We ran r²SCAN with a full core hole on an O atom (neighbours Ga at 1.87 Å (which has 4 O), Zn at 1.99 Å (4 O), In at 2.14 Å (6 O), In at 2.54 Å (6 O)) in amorphous In-Ga-Zn oxide (In:Ga:Zn = 3:1:1) (defect-free, quenched sample 3, 1 eV broadening, energy scale calibrated to ZnO's measured peak) (remark: such values missed their lab check; a learned potential made the glass) and found that its O K-edge absorption threshold (taken at a cross-section of 0.25 Mb) is 532.16 eV, its spectral centroid E$_c$ of the oxygen K-edge absorption in the range 528 to 548 eV is 538.63 eV, its location of the 1st of 3 maxima in the O K-edge absorption cross-section is 534.0 eV, its photon energy of O K-edge absorption peak 2 of 3 is 538.6 eV and its E$_{peak}$ (O K-edge absorption, peak 3 of 3) is 542.3 eV.
We ran r²SCAN with a full core hole on the mean spectrum of 32 random O atoms in amorphous InGaZnO4 of low density (5.53 g/cm³) (defect-free, 1 eV broadening, energy scale calibrated to ZnO's measured peak) (remark: such values missed their lab check; a learned potential made the glass) and found that its O K-edge absorption threshold (taken at a cross-section of 0.25 Mb) is 531.90 eV, its spectral centroid E$_c$ of the oxygen K-edge absorption in the range 528 to 548 eV is 538.53 eV and its X-ray energy at which the O K-edge absorption has its only peak is 534.0 eV.
When an O atom (neighbours Zn at 1.91 Å (which has 4 O), Zn at 2.02 Å (5 O), Zn at 2.06 Å (4 O), In at 2.23 Å (6 O)) in a-InZnO (In:Zn = 1:1) (quenched, defect-free, sample ID 4, 1 eV broadening applied, energy calibrant: measured ZnO peak) is calculated with LAK with a full core hole on r²SCAN geometries (remark: such values missed their lab check; a learned potential made the glass), the O K-edge absorption threshold (taken at a cross-section of 0.25 Mb) is 531.67 eV, the spectral centroid E$_c$ of the oxygen K-edge absorption in the range 528 to 548 eV is 538.46 eV, the location of the 1st of 2 maxima in the O K-edge absorption cross-section is 534.6 eV and the photon energy of O K-edge absorption peak 2 of 2 is 543.9 eV.
When an O atom (neighbours Zn at 2.03 Å (which has 4 O), Zn at 2.03 Å (4 O), In at 2.13 Å (6 O), In at 2.25 Å (6 O)) in a-In–Ga–Zn–O with cation ratio In:Ga:Zn = 2:1:1 (quenched, defect-free, sample ID 4, 1 eV broadening applied, energy calibrant: measured ZnO peak) is calculated with r²SCAN with half a core hole (remark: such values missed their lab check; a learned potential made the glass), the O K-edge absorption threshold (taken at a cross-section of 0.25 Mb) is 531.69 eV, the spectral centroid E$_c$ of the oxygen K-edge absorption in the range 528 to 548 eV is 538.39 eV, the location of the 1st of 3 maxima in the O K-edge absorption cross-section is 533.3 eV, the photon energy of O K-edge absorption peak 2 of 3 is 537.2 eV and the E$_{peak}$ (O K-edge absorption, peak 3 of 3) is 546.7 eV.
When an O atom (neighbours In at 2.08 Å (which has 5 O), In at 2.16 Å (6 O), In at 2.19 Å (5 O), In at 2.33 Å (6 O); 2.54 Å from the defect) at an O vacancy (charge 0; the missing O was bonded to 3 In and 1 Zn; nearest metals Zn at 1.6 Å, In at 2.0 Å, In at 2.2 Å, In at 2.4 Å and In at 3.6 Å) in a-In–Ga–Zn–O with cation ratio In:Ga:Zn = 5:1:3 (broadening of 1 eV, energy axis shifted so the ZnO peak matches experiment) is calculated with r²SCAN with half a core hole (remark: such values missed their lab check; a learned potential made the glass; it may ionize in a larger cell), the O K-edge absorption threshold (taken at a cross-section of 0.25 Mb) is 531.00 eV, the spectral centroid E$_c$ of the oxygen K-edge absorption in the range 528 to 548 eV is 538.42 eV, the location of the 1st of 3 maxima in the O K-edge absorption cross-section is 532.4 eV, the photon energy of O K-edge absorption peak 2 of 3 is 538.1 eV and the E$_{peak}$ (O K-edge absorption, peak 3 of 3) is 541.7 eV.
We ran r²SCAN with half a core hole on an O atom (neighbours Zn at 1.95 Å (which has 4 O), Zn at 2.01 Å (4 O), Zn at 2.01 Å (3 O), In at 2.08 Å (5 O); 2.77 Å from the defect) at an O vacancy (charge 0; the missing O was bonded to 1 In and 3 Zn; nearest metals Zn at 1.6 Å, Zn at 1.8 Å, In at 1.9 Å, Zn at 3.1 Å and Zn at 3.2 Å) in amorphous In-Zn oxide (In:Zn = 1:3) (1 eV broadening, energy scale calibrated to ZnO's measured peak) (remark: such values missed their lab check; a learned potential made the glass; it may ionize in a larger cell) and found that its O K-edge absorption threshold (taken at a cross-section of 0.25 Mb) is 531.31 eV, its spectral centroid E$_c$ of the oxygen K-edge absorption in the range 528 to 548 eV is 538.98 eV, its location of the 1st of 3 maxima in the O K-edge absorption cross-section is 533.6 eV, its photon energy of O K-edge absorption peak 2 of 3 is 538.6 eV and its E$_{peak}$ (O K-edge absorption, peak 3 of 3) is 546.9 eV.
We ran r²SCAN with a full core hole on an O atom (neighbours Ga at 1.85 Å (which has 4 O), Zn at 1.96 Å (4 O), Zn at 2.06 Å (4 O), In at 2.27 Å (6 O); 2.86 Å from the defect) at an O vacancy (charge +2; the missing O was bonded to 1 In, 1 Ga and 2 Zn; nearest metals Zn at 2.4 Å, In at 2.4 Å, Zn at 2.6 Å, Ga at 2.8 Å and Ga at 3.6 Å) in a-In–Ga–Zn–O with cation ratio In:Ga:Zn = 1:1:2 (broadening of 1 eV, energy axis shifted so the ZnO peak matches experiment) (remark: such values missed their lab check; a learned potential made the glass; includes a lasting rearrangement of the glass) and found that its O K-edge absorption threshold (taken at a cross-section of 0.25 Mb) is 532.04 eV, its spectral centroid E$_c$ of the oxygen K-edge absorption in the range 528 to 548 eV is 538.75 eV, its location of the 1st of 4 maxima in the O K-edge absorption cross-section is 534.0 eV, its photon energy of O K-edge absorption peak 2 of 4 is 536.4 eV, its E$_{peak}$ (O K-edge absorption, peak 3 of 4) is 538.3 eV and its O K-edge XAS peak position (4th of 4 peaks) is 543.2 eV.
We ran r²SCAN with half a core hole on an O atom (neighbours Ga at 1.90 Å (which has 4 O), In at 2.09 Å (5 O), In at 2.29 Å (6 O), In at 2.29 Å (4 O); 2.69 Å from the defect) at an O vacancy (charge 0; the missing O was bonded to 3 In; nearest metals In at 2.0 Å, In at 2.1 Å, In at 2.3 Å, In at 2.9 Å and Zn at 3.2 Å) in a-In–Ga–Zn–O with cation ratio In:Ga:Zn = 10:1:1 (broadening of 1 eV, energy axis shifted so the ZnO peak matches experiment) (remark: such values missed their lab check; a learned potential made the glass; it may ionize in a larger cell) and found that its O K-edge absorption threshold (taken at a cross-section of 0.25 Mb) is 531.19 eV, its spectral centroid E$_c$ of the oxygen K-edge absorption in the range 528 to 548 eV is 538.37 eV, its location of the 1st of 3 maxima in the O K-edge absorption cross-section is 532.2 eV, its photon energy of O K-edge absorption peak 2 of 3 is 535.2 eV and its E$_{peak}$ (O K-edge absorption, peak 3 of 3) is 537.0 eV.
We ran r²SCAN with a full core hole on an O atom (neighbours Ga at 1.93 Å (which has 5 O), Zn at 1.98 Å (5 O), Zn at 2.00 Å (4 O), In at 2.13 Å (6 O)) in a-In–Ga–Zn–O with cation ratio In:Ga:Zn = 2:1:2 (quenched, defect-free, sample ID 2, 1 eV broadening applied, energy calibrant: measured ZnO peak) (remark: such values missed their lab check; a learned potential made the glass) and found that its O K-edge absorption threshold (taken at a cross-section of 0.25 Mb) is 532.53 eV, its spectral centroid E$_c$ of the oxygen K-edge absorption in the range 528 to 548 eV is 538.84 eV, its location of the 1st of 3 maxima in the O K-edge absorption cross-section is 534.9 eV, its photon energy of O K-edge absorption peak 2 of 3 is 537.9 eV and its E$_{peak}$ (O K-edge absorption, peak 3 of 3) is 541.0 eV.
We ran r²SCAN with half a core hole on an O atom (neighbours In at 2.12 Å (which has 6 O), In at 2.12 Å (6 O), In at 2.13 Å (6 O)) in amorphous In$_2$O$_3$ (a-In$_2$O$_3$) (quenched, defect-free, sample ID 4, 1 eV broadening applied, energy calibrant: measured ZnO peak) (remark: such values missed their lab check; a learned potential made the glass) and found that its O K-edge absorption threshold (taken at a cross-section of 0.25 Mb) is 530.93 eV, its spectral centroid E$_c$ of the oxygen K-edge absorption in the range 528 to 548 eV is 537.94 eV, its location of the 1st of 3 maxima in the O K-edge absorption cross-section is 533.4 eV, its photon energy of O K-edge absorption peak 2 of 3 is 536.1 eV and its E$_{peak}$ (O K-edge absorption, peak 3 of 3) is 539.3 eV.
We ran r²SCAN with half a core hole on an O atom (neighbours Ga at 1.82 Å (which has 5 O), In at 2.04 Å (6 O), In at 2.13 Å (6 O)) in amorphous In-Ga oxide (In:Ga = 1:1) (defect-free, quenched sample 2, rearranged to a lower form, 1 eV broadening, energy scale calibrated to ZnO's measured peak) (remark: such values missed their lab check; a learned potential made the glass) and found that its O K-edge absorption threshold (taken at a cross-section of 0.25 Mb) is 532.14 eV, its spectral centroid E$_c$ of the oxygen K-edge absorption in the range 528 to 548 eV is 538.85 eV, its location of the 1st of 2 maxima in the O K-edge absorption cross-section is 534.6 eV and its photon energy of O K-edge absorption peak 2 of 2 is 538.4 eV.
When an O atom (neighbours Ga at 1.84 Å (which has 4 O), Ga at 1.88 Å (4 O), Zn at 1.98 Å (4 O); 3.63 Å from the defect) at an O vacancy (charge 0; the missing O was bonded to 2 Ga and 1 Zn; nearest metals Ga at 1.3 Å, Ga at 1.3 Å, Zn at 3.0 Å, Zn at 3.0 Å and Zn at 3.5 Å) in a-In–Ga–Zn–O with cation ratio In:Ga:Zn = 1:3:6 (broadening of 1 eV, energy axis shifted so the ZnO peak matches experiment) is calculated with r²SCAN with half a core hole (remark: such values missed their lab check; a learned potential made the glass; includes a lasting rearrangement of the glass), the O K-edge absorption threshold (taken at a cross-section of 0.25 Mb) is 532.68 eV, the spectral centroid E$_c$ of the oxygen K-edge absorption in the range 528 to 548 eV is 539.16 eV, the location of the 1st of 2 maxima in the O K-edge absorption cross-section is 537.4 eV and the photon energy of O K-edge absorption peak 2 of 2 is 546.0 eV.
When an O atom (neighbours Ga at 1.79 Å (which has 4 O), In at 2.08 Å (5 O), In at 2.12 Å (6 O)) in amorphous In-Ga oxide (In:Ga = 3:1) (defect-free, quenched sample 2, 1 eV broadening, energy scale calibrated to ZnO's measured peak) is calculated with r²SCAN with half a core hole (remark: such values missed their lab check; a learned potential made the glass), the O K-edge absorption threshold (taken at a cross-section of 0.25 Mb) is 532.10 eV, the spectral centroid E$_c$ of the oxygen K-edge absorption in the range 528 to 548 eV is 538.91 eV, the location of the 1st of 2 maxima in the O K-edge absorption cross-section is 534.2 eV and the photon energy of O K-edge absorption peak 2 of 2 is 537.4 eV.